- BPS4 (space group I-4), (100) surface, 7.9 Å film: r2SCAN meta-GGA mean distance to the nearest neighbour 1.933 Å, distance between the film's outermost nuclei 8.838 Å, shortest distance between two atoms 1.862 Å
- rhombohedral Cr<sub>2</sub>F<sub>3</sub>Cl<sub>3</sub> (space group R3), ultrathin sheet, 1 monolayer: rev-vdW-DF2 mean distance to the nearest neighbour 2.102 Å, height between the outermost atoms 2.359 Å, lattice constant a 5.603 Å
- orthorhombic SnSiO<sub>4</sub> (space group Cmmm), (010)-oriented surface, 9.7 Å thick film: DFT (PBEsol) mean distance to the nearest neighbour 1.846 Å, distance between the film's outermost nuclei 8.759 Å, shortest distance between two atoms 1.721 Å
- tetragonal LaFeSi (space group P4/nmm), (100)-oriented surface, 16.2 Å thick film: DFT (PBEsol) (remark: doubtful) mean distance to the nearest neighbour 2.475 Å, distance between the film's outermost nuclei 14.71 Å, shortest distance between two atoms 2.251 Å
- moncheite (platinum ditelluride), (11-20)-oriented surface, 10.1 Å thick film: DFT (PBEsol) mean distance to the nearest neighbour 2.602 Å, distance between the film's outermost nuclei 7.942 Å, shortest distance between two atoms 2.581 Å
- cubic IrCoAl<sub>2</sub> (space group Fm-3m), (110)-oriented surface, 6.2 Å thick film: DFT (PBEsol) mean distance to the nearest neighbour 2.489 Å, distance between the film's outermost nuclei 4.280 Å, shortest distance between two atoms 2.442 Å
- rhombohedral Si<sub>5</sub>CGe<sub>4</sub> (space group R3m), (11-20)-oriented surface, 5.6 Å thick film: DFT (PBEsol) mean distance to the nearest neighbour 2.265 Å, distance between the film's outermost nuclei 4.800 Å, shortest distance between two atoms 1.573 Å
- tetragonal cupric oxide (space group P4<sub>2</sub>/mmc), (101)-oriented surface, 7.6 Å thick film: DFT (PBEsol) mean distance to the nearest neighbour 1.856 Å, distance between the film's outermost nuclei 6.057 Å, shortest distance between two atoms 1.819 Å
- L11 CuNi (space group R-3m), (11-20)-oriented surface, 6.2 Å thick film: DFT (PBEsol) mean distance to the nearest neighbour 2.394 Å, distance between the film's outermost nuclei 4.919 Å, shortest distance between two atoms 2.332 Å
- Ta3CN2 (space group Amm2), (010) surface, 9.1 Å film: DFT (PBEsol) mean distance to the nearest neighbour 2.042 Å, distance between the film's outermost nuclei 8.165 Å, shortest distance between two atoms 1.972 Å
- hexagonal LaAgCu (space group P-6m2), (11-20)-oriented surface, 11.5 Å thick film: DFT (PBE) mean distance to the nearest neighbour 2.808 Å, distance between the film's outermost nuclei 9.345 Å, shortest distance between two atoms 2.607 Å
- iron pyrite (FeS<sub>2</sub>), (001)-oriented surface, 5.3 Å thick film: DFT (PBEsol) (remark: doubtful) mean distance to the nearest neighbour 2.162 Å, distance between the film's outermost nuclei 3.847 Å, shortest distance between two atoms 2.159 Å